We ran r²SCAN+rVV10 on InB3N2P2 (Pmm2, no. 25) (+3% biaxial strain parallel to (010), zero out-of-plane strain) and found that its energy at which optical absorption first reaches 10 per micrometre is 1.074 eV, its optical reflectivity at a wavelength of 589 nm is 32.84 %, its index of refraction at 589 nm is 2.998, its imaginary refractive index (589 nm) is 1.368, its index of refraction at 193 nm is 2.697 and its imaginary refractive index (193 nm) is 0.690.
We ran HSE06 on Cd2La3YO8 (Amm2, no. 38) and found that its energy at which optical absorption first reaches 10 per micrometre is 4.944 eV, its optical reflectivity at a wavelength of 589 nm is 13.96 %, its index of refraction at 589 nm is 2.193, its imaginary refractive index (589 nm) is 0.000, its index of refraction at 193 nm is 2.775 and its imaginary refractive index (193 nm) is 1.053.